## Ni$_{3}$Co$_{3}$FeMn in Cmmm, #65
SevenNet-l3i5 (machine-learned potential) results
bulk modulus B: 187 GPa

## RbBrF$_{2}$ in R$\bar{3}$m, #166, in the unit cell of CsBrF$_{2}$
PBEsol results
bulk modulus B: 6 GPa

## HgCu$_{5}$ in Cmmm, #65
MACE-MPA-0 (machine-learned potential) results
bulk modulus B: 116 GPa

## Ta2NbMo3 in R-3m, on the lattice of Hf2NbMo3
HSE06 results
bulk modulus B: 188 GPa

## In$_{4}$YLa$_{3}$ in P4/mmm, #123
MACE-MPA-0 (machine-learned potential) results
bulk modulus B: 49 GPa

## Gd2Zn2Cu in C2/m
r²SCAN results
remark: doubtful: it relaxed to a cell whose proportions differ from the given one's by over 8%
bulk modulus B: 67 GPa

## Co$_{4}$LaCaAs$_{4}$ in P4/mmm, #123
SevenNet-0 (machine-learned potential) results
bulk modulus B: 97 GPa

## Mn3VRh4 in Im-3m
PET-OMat-S (machine-learned potential) results
bulk modulus B: 147 GPa

## HgB2C8N8 in P-3m1, keeping the ZnB2C8N8 lattice
PET-MAD-S 1.6+D3(BJ) (machine-learned potential) results
bulk modulus B: 22 GPa

## Ni$_{3}$Pd$_{3}$Fe$_{2}$ in Pmmm, #47
r²SCAN+rVV10 results
bulk modulus B: 202 GPa

## NbMn2Ga in Fm-3m, on the lattice of MoMn2Ga
PBEsol results
bulk modulus B: 264 GPa

## SbSeCl in P6$_{3}$mc, #186
r²SCAN+D3(BJ) results
bulk modulus B: 26 GPa

## ordered NiSn$_{0.25}$Si$_{0.75}$ in Cmm2, #35
r²SCAN results
bulk modulus B: 160 GPa

## AlPtFe$_{2}$C in P4/mmm, #123
r²SCAN results
remark: doubtful
bulk modulus B: 186 GPa

## CoPdFe6Pt2Ni6 in Cm
PET-OMat-S (machine-learned potential) results
bulk modulus B: 243 GPa

## ordered ZrGa$_{0.75}$Al$_{0.25}$ in Pmm2, #25
HSE06 results
bulk modulus B: 120 GPa

## Sr4P2ClI in R-3m
PET-MAD-S 1.6 (machine-learned potential) results
bulk modulus B: 31 GPa

## NiPd$_{2}$Si$_{4}$ in R$\bar{3}$m, #166
SevenNet-l3i5 (machine-learned potential) results
bulk modulus B: 123 GPa

## BaPtSn in P213
PET-MAD-S 1.6 (machine-learned potential) results
bulk modulus B: 59 GPa

## Ni$_{5}$Rh$_{3}$ in Cmmm, #65
MACE-MPA-0 (machine-learned potential) results
bulk modulus B: 215 GPa

## Cu$_{2}$Ag$_{2}$Co in I4/mmm, #139
PET-OMat-S (machine-learned potential) results
bulk modulus B: 121 GPa

## Cu3Au-type SnPd$_{3}$
WC results
bulk modulus B: 171 GPa

## Ag$_{2}$Rh$_{4}$HfSi in P4/mmm, #123
HSE06 results
bulk modulus B: 204 GPa

## CoFeSc in Imma, #74
SevenNet-l3i5 (machine-learned potential) results
bulk modulus B: 103 GPa